Compound & Space group & System & Theory & Remark & Result \\
\hline
As2Se3 & C2/m, no. 12 & Al at an interstitial site, at the chemical-potential limit giving the lowest formation energy, Δμ(Al) = -2.17 eV (elemental reference) & r2SCAN+rVV10 with HSE06 band edges & a lower state may be missing; not checked against measurements & ΔEf(q = +3) with the Fermi energy at the VBM 0.29 eV; ΔEf(q = +1) with the Fermi energy at the VBM 0.67 eV; defect formation energy with EF halfway between the VBM and CBM 1.20 eV \\
corundum-type Ga2O3 & - & O-site P, Δμi = 0 for all elements, relative to the elemental phases & HSE06 & not checked against measurements & ΔEf(q = -1) with the Fermi energy at the VBM 10.61 eV \\
α-AlF3 & R-3c, no. 167 & Ti at an interstitial site, at the chemical-potential limit giving the lowest formation energy, Δμ(Ti) = -0.13 eV (elemental reference) & r2SCAN with HSE06 band edges & a lower state may be missing; not checked against measurements & ΔEf(q = +1) with the Fermi energy at the VBM -2.07 eV; ΔEf(q = 0) with the Fermi energy at the VBM 6.38 eV; ΔEf(q = -1) with the Fermi energy at the VBM 15.38 eV; ΔEf(q = -2) with the Fermi energy at the VBM 25.55 eV \\
3C-SiC & F-43m & Gd on C's site, in the growth that favours it most, with chemical potentials relative to the elements of -1.19 eV for Gd and 0 eV for C & r2SCAN with HSE06 band edges & not converged with the cell's size; the guest's 4f shell is frozen; not checked against measurements & ΔEf(q = +2) with the Fermi energy at the VBM 8.12 eV; defect formation energy with EF halfway between the VBM and CBM 10.35 eV \\
β-Si3N4 & P63/m & Ir on Si's site, in the growth that favours it most, with chemical potentials relative to the elements of -0.06 eV for Ir and -1.6 eV for Si & r2SCAN with HSE06 band edges & not checked against measurements & ΔEf(q = +2) with the Fermi energy at the VBM 4.50 eV; ΔEf(q = +1) with the Fermi energy at the VBM 4.60 eV; ΔEf(q = 0) with the Fermi energy at the VBM 6.40 eV; ΔEf(q = -1) with the Fermi energy at the VBM 9.32 eV; ΔEf(q = -2) with the Fermi energy at the VBM 13.39 eV; defect formation energy with EF halfway between the VBM and CBM 6.40 eV \\
yttrium aluminum nitride (YAl3N4) & Cm, no. 8 & Y-site Sn, chemically ordered alloy, growth conditions giving the lowest formation energy, Δμ(Sn) = 0 eV, Δμ(Y) = -2.89 eV with respect to elemental Sn and Y & r2SCAN with HSE06 band edges & the host itself is unstable; the chemical potentials are unsure; not checked against measurements & ΔEf(q = +1) with the Fermi energy at the VBM -2.65 eV; ΔEf(q = -1) with the Fermi energy at the VBM 4.96 eV; defect formation energy with EF halfway between the VBM and CBM -0.79 eV \\
Pb2ZrTiO6 & R3m & Hf on Pb's site, on the 3a site with 9 O neighbours at a mean 2.77 Å, in the growth that favours it most, with chemical potentials relative to the elements of -6.42 eV for Hf and 0 eV for Pb & r2SCAN with HSE06 band edges + a polaron self-interaction correction & a lower state may be missing; not checked against measurements & ΔEf(q = +1) with the Fermi energy at the VBM 1.04 eV \\
1T-HfS2 & P-3m1, no. 164 & Ta at an interstitial site, μ_Ta = 0 eV referenced to elemental Ta & r2SCAN+rVV10 with HSE06 band edges & a lower state may be missing; not checked against measurements & ΔEf(q = +3) with the Fermi energy at the VBM -3.39 eV; ΔEf(q = +2) with the Fermi energy at the VBM -2.30 eV; ΔEf(q = +1) with the Fermi energy at the VBM -0.95 eV; ΔEf(q = 0) with the Fermi energy at the VBM 0.89 eV; defect formation energy with EF halfway between the VBM and CBM -0.61 eV \\
rhombohedral GeTe & - & Au at an interstitial site, μ_Au = 0 eV referenced to elemental Au & r2SCAN+rVV10 with HSE06 band edges & a lower state may be missing; not checked against measurements & ΔEf(q = +1) with the Fermi energy at the VBM 0.99 eV; defect formation energy with EF halfway between the VBM and CBM 1.35 eV \\
tetragonal BaTiO3 & P4mm & interstitial Zn, in the growth that favours it most, with chemical potentials relative to the elements of 0 eV for Zn & r2SCAN with HSE06 band edges + a hydrogenic model with r2SCAN's band mass & the perfect host is probably unstable at 0 K; a lower state may be missing; not checked against measurements & ΔEf(q = +1) with the Fermi energy at the VBM 1.44 eV; ΔEf(q = 0) with the Fermi energy at the VBM 4.75 eV \\
zinc-blende GeSi & - & Si-site Pt, dopant-favourable growth limit, (Δμ_Pt, Δμ_Si) = (-1.38, 0) eV with respect to the elements & r2SCAN with HSE06 band edges & not checked against measurements & ΔEf(q = +2) with the Fermi energy at the VBM 2.15 eV; ΔEf(q = +1) with the Fermi energy at the VBM 1.81 eV; ΔEf(q = 0) with the Fermi energy at the VBM 2.11 eV; ΔEf(q = -1) with the Fermi energy at the VBM 2.93 eV; ΔEf(q = -2) with the Fermi energy at the VBM 4.14 eV; defect formation energy with EF halfway between the VBM and CBM 2.11 eV \\
Aurivillius-phase SrBi2Ta2O9 & Cmc21, no. 36 & Bi-site Ga, dopant-favourable growth limit, (Δμ_Ga, Δμ_Bi) = (-3.57, -1.73) eV with respect to the elements & r2SCAN with HSE06 band edges & not checked against measurements & ΔEf(q = 0) with the Fermi energy at the VBM 1.40 eV; defect formation energy with EF halfway between the VBM and CBM 1.40 eV \\
YAG (Y3Al5O12) & Ia-3d & interstitial Mo, in the growth that favours it most, with chemical potentials relative to the elements of 0 eV for Mo & r2SCAN with HSE06 band edges & a lower state may be missing; not checked against measurements & ΔEf(q = +2) with the Fermi energy at the VBM 0.09 eV; ΔEf(q = +1) with the Fermi energy at the VBM 4.75 eV; ΔEf(q = 0) with the Fermi energy at the VBM 9.73 eV \\
zinc-blende GaP & - & Co at an interstitial site, at the chemical-potential limit giving the lowest formation energy, Δμ(Co) = -0.28 eV (elemental reference) & r2SCAN with HSE06 band edges & a lower state may be missing; the defect may not keep this charge in a larger cell; an unsure finite-size correction; not checked against measurements & ΔEf(q = +3) with the Fermi energy at the VBM 2.23 eV \\
romarchite (SnO) & - & Sn-site Mn, dopant-favourable growth limit, (Δμ_Mn, Δμ_Sn) = (-1.19, 0) eV with respect to the elements & r2SCAN+rVV10 with HSE06 band edges & an unsure finite-size correction; not checked against measurements & ΔEf(q = +1) with the Fermi energy at the VBM 0.94 eV; ΔEf(q = 0) with the Fermi energy at the VBM 0.72 eV; defect formation energy with EF halfway between the VBM and CBM 0.72 eV \\
indium aluminum arsenide (In3AlAs4) & P-43m, no. 215 & In-site Mg, chemically ordered alloy, growth conditions giving the lowest formation energy, Δμ(Mg) = -1.26 eV, Δμ(In) = -0.66 eV with respect to elemental Mg and In & r2SCAN+rVV10 with HSE06 band edges + a hydrogenic model with r2SCAN's band mass & not checked against measurements & ΔEf(q = 0) with the Fermi energy at the VBM 0.96 eV \\
hafnium zirconium oxide (HfZrO4) & P21, no. 4 & Zr-site Ga, chemically ordered alloy, growth conditions giving the lowest formation energy, Δμ(Ga) = -3.57 eV, Δμ(Zr) = -9.04 eV with respect to elemental Ga and Zr & r2SCAN with HSE06 band edges & not checked against measurements & ΔEf(q = +1) with the Fermi energy at the VBM 1.34 eV; ΔEf(q = 0) with the Fermi energy at the VBM 2.51 eV; ΔEf(q = -1) with the Fermi energy at the VBM 3.44 eV; defect formation energy with EF halfway between the VBM and CBM 0.59 eV \\
AlSb & F-43m & Ge on Sb's site, in the growth that favours it most, with chemical potentials relative to the elements of 0 eV for Ge and -0.48 eV for Sb & r2SCAN+rVV10 with HSE06 band edges & not checked against measurements & ΔEf(q = -1) with the Fermi energy at the VBM 0.97 eV; defect formation energy with EF halfway between the VBM and CBM 0.09 eV \\
wurtzite BeO & - & Si at an interstitial site, at the chemical-potential limit giving the lowest formation energy, Δμ(Si) = 0 eV (elemental reference) & r2SCAN with HSE06 band edges & a lower state may be missing; an unsure finite-size correction; not checked against measurements & ΔEf(q = +4) with the Fermi energy at the VBM -7.00 eV; ΔEf(q = +3) with the Fermi energy at the VBM -3.05 eV; ΔEf(q = +2) with the Fermi energy at the VBM 0.70 eV; defect formation energy with EF halfway between the VBM and CBM 10.26 eV \\
CuAu-ordered GaAlAs2 & P-4m2 & Bi on Ga's site, an ordered alloy, in the growth that favours it most, with chemical potentials relative to the elements of 0 eV for Bi and -0.85 eV for Ga & r2SCAN with HSE06 band edges & not checked against measurements & ΔEf(q = +2) with the Fermi energy at the VBM 0.42 eV; ΔEf(q = +1) with the Fermi energy at the VBM 0.72 eV; ΔEf(q = 0) with the Fermi energy at the VBM 1.54 eV; ΔEf(q = -1) with the Fermi energy at the VBM 3.69 eV; ΔEf(q = -2) with the Fermi energy at the VBM 5.88 eV; defect formation energy with EF halfway between the VBM and CBM 1.54 eV \\
2H-MoS2 & P63/mmc, no. 194 & S-site I, dopant-favourable growth limit, (Δμ_I, Δμ_S) = (-1.06, -1.49) eV with respect to the elements & r2SCAN+rVV10 with HSE06 band edges & not converged with the cell's size; the defect may not keep this charge in a larger cell; not checked against measurements & ΔEf(q = -3) with the Fermi energy at the VBM 7.42 eV \\
monoclinic HfO2 & P21/c, no. 14 & Hf-site Ag, dopant-favourable growth limit, (Δμ_Ag, Δμ_Hf) = (0, -9.21) eV with respect to the elements & r2SCAN with HSE06 band edges & not checked against measurements & ΔEf(q = +1) with the Fermi energy at the VBM 3.41 eV; ΔEf(q = 0) with the Fermi energy at the VBM 4.28 eV; ΔEf(q = -1) with the Fermi energy at the VBM 5.39 eV; ΔEf(q = -2) with the Fermi energy at the VBM 7.60 eV; ΔEf(q = -3) with the Fermi energy at the VBM 10.64 eV; defect formation energy with EF halfway between the VBM and CBM 1.92 eV \\
anatase TiO2 & I41/amd, no. 141 & Ti-site Hf, dopant-favourable growth limit, (Δμ_Hf, Δμ_Ti) = (-3.43, -2.02) eV with respect to the elements & r2SCAN with HSE06 band edges & not checked against measurements & ΔEf(q = 0) with the Fermi energy at the VBM 0.43 eV; defect formation energy with EF halfway between the VBM and CBM 0.43 eV \\
α-GeSe & - & Ge-site Sn, dopant-favourable growth limit, (Δμ_Sn, Δμ_Ge) = (-0.51, 0) eV with respect to the elements & r2SCAN+rVV10 with HSE06 band edges & not checked against measurements & ΔEf(q = 0) with the Fermi energy at the VBM 0.03 eV; defect formation energy with EF halfway between the VBM and CBM 0.03 eV \\